Computed values

[B1WC] Cs2Cu2ZrTe4 [No. 21]: theoretical Eg = 1.72 eV
[DFT-HSE06] Ag3SCl2 [No. 71]: theoretical Eg = 0.00 eV
[HLE17] CdZn5SSe5 [P3m1], -2.4% uniaxial strain along [11-20]: theoretical Eg = 2.09 eV
[PBE0] tetragonal zircon BiVO4 [I41/amd], -1.2% biaxial strain in the (001) plane: theoretical Eg = 4.32 eV
[DFT-HSE06] MnRh2In [No. 123], (001) biaxial strain, ε = +2%: theoretical Eg = 0.00 eV
[DFT-r2SCAN] Ga5Sn2 [No. 12]: theoretical Eg = 0.00 eV
[DFT-PBEsol] ZnBi2PbO6 [No. 146]: theoretical Eg = 1.00 eV
[HSE03+SOC] MoPtGe [No. 62]: theoretical Eg = 0.00 eV